Calculated properties

yttrium fluoroselenide(1 0 0) surface in P4/nmm, no. 129, film thickness 11.5 Å / LDA / E_vac − E_CBM: 4.05 eV
GdKS2(11-20) surface in R-3m, no. 166, film thickness 8.1 Å / PBEsol / E_vac − E_CBM: 2.90 eV
Br6K2V(0 0 1) surface in C2/m, no. 12, film thickness 11.8 Å / vdW-DF2 / E_vac − E_CBM: 5.65 eV
In4P3As in P3m1, (11-20) surface, 6.3 Å film / SOGGA / E_vac − E_CBM: 4.17 eV
Cs2SiH6 in Fm-3m, (110) surface, 11.8 Å film / r2SCAN / E_vac − E_CBM: 1.64 eV
ordered In0.5Ga0.5Sb(1 1 0) surface in Pmc21, no. 26, film thickness 3.9 Å / HSE06 / E_vac − E_CBM: 3.47 eV
β-TeI in C2/m, sheet, 1 layer / revTPSS / E_vac − E_CBM: 4.72 eV
Ag2KRbTe2(11-20) surface in P-3m1, no. 164, film thickness 11.8 Å / r²SCAN+D4 / E_vac − E_CBM: 2.87 eV